Calculated properties

crystal & symmetry & system & method & result \\
\hline
Nb2Sn2S7Se & P3m1 & at 1 GPa & v2-sregTM & D(E) averaged from about 0.4 eV below to about 0.4 eV above E$_F$ 0.351 states/eV per atom \\
rhombohedral Al$_4$Zr$_2$C$_5$ & R$\bar{3}$m & uniaxial ε_[1$\bar{1}$00] = +1.5%, ε$_⊥$ = 0 & DFT (LDA) & D(E) averaged from about 0.4 eV below to about 0.4 eV above E$_F$ 0.174 states/eV per atom \\
orthorhombic TiRuSb$_2$O$_8$ & Amm2 & - & DFT-PBEsol & D(E) averaged from about 0.4 eV below to about 0.4 eV above E$_F$ 0.405 states/eV per atom \\
trigonal V$_3$MnGa$_2$C$_2$ & P3m1 & - & WC & D(E) averaged from about 0.4 eV below to about 0.4 eV above E$_F$ 0.567 states/eV per atom; spin polarisation near the Fermi level 0.26 %; largest on-site spin moment 2.433 Bohr magnetons \\
cubic NbMn$_2$Ga & Fm$\bar{3}$m & ferromagnetic order & HSE12 & D(E) averaged from about 0.4 eV below to about 0.4 eV above E$_F$ 0.281 states/eV per atom; spin polarisation near the Fermi level -31.50 %; largest on-site spin moment 4.128 Bohr magnetons \\
orthorhombic CoFe$_3$N$_4$ & Pmm2 & - & DFT-PBEsol & D(E) averaged from about 0.4 eV below to about 0.4 eV above E$_F$ 0.599 states/eV per atom; total energy with respect to the Pc-ordered phase 1.020 meV per atom \\
pyrochlore Lu2V2O7 & Fd-3m & no spin & WC & D(E) averaged from about 0.4 eV below to about 0.4 eV above E$_F$ 0.874 states/eV per atom \\
orthorhombic Co$_3$Ga$_2$Ge & Cmmm & ferromagnetic order & DFT-PBEsol & D(E) averaged from about 0.4 eV below to about 0.4 eV above E$_F$ 0.579 states/eV per atom; spin polarisation near the Fermi level 15.43 %; largest on-site spin moment 0.519 Bohr magnetons \\
trigonal W$_2$CrTe$_4$Se$_2$ & P3m1 & ferromagnetic (0001) sheets with alternating magnetization & rev-vdW-DF2 & D(E) averaged from about 0.4 eV below to about 0.4 eV above E$_F$ 0.428 states/eV per atom; largest on-site spin moment 2.353 Bohr magnetons \\
KTi2PbO6 & C2/c & - & DFT-r2SCAN & D(E) averaged from about 0.4 eV below to about 0.4 eV above E$_F$ 0.192 states/eV per atom \\
tetragonal LaCu$_2$O$_4$ & I4$_1$/a & - & PBEsol+SOC & D(E) averaged from about 0.4 eV below to about 0.4 eV above E$_F$ 0.397 states/eV per atom; largest on-site spin moment 0.206 Bohr magnetons; largest orbital moment magnitude on any atom 0.009 Bohr magnetons \\
trigonal Ba$_2$SrFe$_3$O$_9$ & P$\bar{3}$m1 & +1.5% [11$\bar{2}$0]/[1$\bar{1}$00] shear strain & DFT-PBEsol & D(E) averaged from about 0.4 eV below to about 0.4 eV above E$_F$ 0.245 states/eV per atom; spin polarisation near the Fermi level -28.07 %; largest on-site spin moment 2.759 Bohr magnetons; E(ε) − E(0) 0.853 meV per atom; shear stress 1.593 GPa \\
MnPtTe & R3m & -1.5% uniaxial strain along [1-100] & DFT-r2SCAN & D(E) averaged from about 0.4 eV below to about 0.4 eV above E$_F$ 0.172 states/eV per atom; largest on-site spin moment 4.289 Bohr magnetons \\
Pd2TeSe3 & Pc & -1.5% biaxial strain in the (010) plane & EV93 & D(E) averaged from about 0.4 eV below to about 0.4 eV above E$_F$ 0.581 states/eV per atom \\
trigonal In$_4$Al$_2$N$_5$As & P3m1 & - & DFT-HSE06 & D(E) averaged from about 0.4 eV below to about 0.4 eV above E$_F$ 0.094 states/eV per atom \\
trigonal Zr$_5$SSe$_4$Te$_5$ & P3m1 & - & N12 & D(E) averaged from about 0.4 eV below to about 0.4 eV above E$_F$ 0.317 states/eV per atom \\